[r2SCAN] ZnRuO4 (zinc ruthenium oxide) (P2/c): magnetic moment per atom = 0.00 Bohr magnetons per atom
[r2SCAN] Ag3Mg4F12 (silver magnesium fluoride) (Im-3): magnetic moment per atom = 0.05 Bohr magnetons per atom
[r²SCAN+U] ZrWO4 (zirconium tungsten oxide) (I41/amd): magnetic moment per atom = 0.33 Bohr magnetons per atom
[r2SCAN] YZr5O12 (P1): magnetic moment per atom = 0.06 Bohr magnetons per atom
[r2SCAN] BaO4 (C2/c): magnetic moment per atom = 0.40 Bohr magnetons per atom
[r2SCAN] Pd23Pt6Sb (I4/mmm): magnetic moment per atom = 0.28 Bohr magnetons per atom
[r2SCAN] Gd2HfO5 (gadolinium hafnium oxide) (Cmcm): magnetic moment per atom = 0.00 Bohr magnetons per atom
[r2SCAN] Ti5Se4 (titanium selenide) (I4/m): magnetic moment per atom = 0.00 Bohr magnetons per atom
[r²SCAN+U] epsilon-TiO: magnetic moment per atom = 0.00 Bohr magnetons per atom
[r2SCAN] Cu3B7O13Cl (F-43c): magnetic moment per atom = 0.00 Bohr magnetons per atom
[r²SCAN+U] Sr6InCrB6O18 (R-3): magnetic moment per atom = 0.09 Bohr magnetons per atom
[r2SCAN] CuRb4Si2O7 (P-1): magnetic moment per atom = 0.00 Bohr magnetons per atom